Calculated properties

methylated a-SiO$_2$ (SiOCH model) with 2.8 Si-CH$_3$ and 1.4 OH per nm², reaction O-H* + Ru(EtCp)2 → O-Ru(EtCp)* + EtCpH (Ru(EtCp)2 = bis(ethylcyclopentadienyl)ruthenium) at a full inhibitor layer of 1,3-dimethylimidazol-2-ylidene (bound by IMe + H* → C5H9N2*; 0.7 per nm²), 1.45 nm² cell, gas at 10 Pa / transition-state theory on r2SCAN+rVV10 (remark: not checked against measurements; one patch of a glass that a learned potential made; the slab may have a lower form; with estimated vibrations) / decadic logarithm of the rate constant for release of the gaseous product from the surface in s⁻¹ at 250 °C 4.4 / lg of the reactive collision probability at the surface at 250 °C -20.1
interstitial O in amorphous InGaZnO4 of low density (5.53 g/cm³), at a site where it rests at charge 0 as a peroxide ion, with O bonded to Zn at 2.00 Å, In at 2.12 Å, Zn at 2.35 Å, In at 2.64 Å, and O bonded to In at 2.09 Å / r2SCAN (remark: a learned potential made the glass; not checked against measurements, and a related check on crystals missed; one site in one model) / (0/−2) charge transition level above the VBM 0.03 eV